* CaMg2H6 (P-31m): DFT-HSE06 volume 11.9 Å³ per atom
* tetragonal La₄Ni₃O₁₀(001) surface: DFT-r2SCAN surface energy 1.09 J/m²
* MgIn2N2 (R-3m): r2SCAN+rVV10 magnetic moment 0.00 μB per atom
* Sr₂RhO₄ (I4₁/acd): Meep, on r2SCAN wire-grid extinction ratio at 365 nm 7.5 dB, wire-grid transmittance at 365 nm 74 %
* Ba₄Ni₃H₁₂ (Im-3m): DFT-PBEsol volume 11.8 Å³ per atom
* Ti₂O₃ (Pbcn): r2SCAN+U largest atomic moment 0.68 μB, magnetisation 0.00 T, lead of parallel spins over the best other order -12 meV per magnetic atom
* Hf₂NbCu (P4/mmm): DFT-r2SCAN volume 18.3 Å³ per atom
* Hg₃V₂O₆ (P-1): HSEsol formation energy -1.64 eV per atom
* lithium-intercalated graphite (LiC₆): DFT-r2SCAN bulk modulus 161 GPa
* cristobalite-type BPO4 (I-4), temperature: 300: DFT-HSE06 lattice thermal conductivity along c at 300 K by the Boltzmann equation in HSE06 43.59 W/(m K)
* CuNb₃O₈ (P1), temperature: 300: Boltzmann equation in r2SCAN mean lattice thermal conductivity at 300 K by the Boltzmann equation in r2SCAN 4.33 W/(m K), lattice thermal conductivity in its worst direction at 300 K by the Boltzmann equation in r2SCAN 1.57 W/(m K), ratio of the best direction's lattice thermal conductivity to the worst's at 300 K by the Boltzmann equation in r2SCAN 3.85, mean width of the phonons, as a share of their frequency, at 300 K by the Boltzmann equation in r2SCAN 3.34 %, share of the lattice thermal conductivity that is tunnelling between modes at 300 K by the Boltzmann equation in r2SCAN 19.17 %
* CdZnTe₂ (R3m), temperature: 600, bands: hse06, carriers: holes, doping: 19: r2SCAN's bands fitted to HSE06's (with spin-orbit coupling) band gap of the bands used, in HSE06 with spin-orbit coupling 1.30 eV
* TaV₂P (Cmcm): the Boltzmann equation for a metal (on r2SCAN's electron-phonon coupling, with PBEsol's spin-orbit correction) mean free path of electrons at 300 K in r2SCAN, with any correction for spin-orbit coupling 5.4 nm, phonon-limited resistivity at 300 K 33.03 μΩ cm, resistivity at 300 K of a square wire 8 nm wide in r2SCAN, with any correction for spin-orbit coupling 49.5 μΩ cm, Drude lifetime of the electrons at 300 K in r2SCAN, with any correction for spin-orbit coupling 13.4 fs, ratio of the highest to the lowest resistivity by direction in r2SCAN, with any correction for spin-orbit coupling 1.08, phonon-limited resistivity at 300 K along the best direction in r2SCAN, with any correction for spin-orbit coupling 31.60 μΩ cm
* Mg₂Pt₃O₈ (R-3m): DD-r2SCANH with spin-orbit coupling calculated band gap 2.66 eV
* Ti₂SeS₃ (P-3m1): DFT-r2SCAN volume 21.0 Å³ per atom
* AgMgBe₂AlTe₅ (P1): DD-RSH-CAM with spin-orbit coupling calculated excess of the least direct gap over the band gap by DD-RSH-CAM 0.31 eV
* MgBe₃O₄ (P6₃mc): DFT-r2SCAN magnetic moment 0.00 μB per atom
* YMoO₃ (Pnma), temperature: 300: Boltzmann equation in r2SCAN+U (remark: without scattering by spins) mean lattice thermal conductivity in r2SCAN+U at 300 K 2.07 W/(m K), lattice thermal conductivity in its worst direction at 300 K by the Boltzmann equation in r2SCAN+U 1.73 W/(m K), ratio of the best direction's lattice thermal conductivity to the worst's at 300 K by the Boltzmann equation in r2SCAN+U 1.35
* PrCr₂Si₂C (P4/mmm): r2SCAN, with independent particles film's extinction coefficient k at 365 nm 2.28, film's refractive index n at 365 nm 2.89
* BaPb₂ (R-3m): DFT-r2SCAN formation energy -0.56 eV per atom
* Cs2TiSnW2O8(AsO4)2 (P3): DFT-r2SCAN formation energy -2.11 eV per atom
* Dy2MgSi2 (P4/mbm): DFT-r2SCAN phonon-limited resistivity at 300 K along the best direction in r2SCAN 26.34 μΩ cm, ratio of the highest to the lowest resistivity by direction in r2SCAN 1.67, phonon-limited resistivity at 77 K by Ziman's formula in r2SCAN 4.62 μΩ cm, rise of the phonon-limited resistivity with temperature at 300 K in r2SCAN 0.381 % per K, Drude lifetime of the electrons at 300 K 17.6 fs, plasma energy in r2SCAN 2.77 eV
* ZrNb₂W (Fm-3m): DFT-PBEsol formation energy 0.06 eV per atom
* TlLaGa₄I₈ (I-4): r2SCAN+rVV10 bulk modulus 16 GPa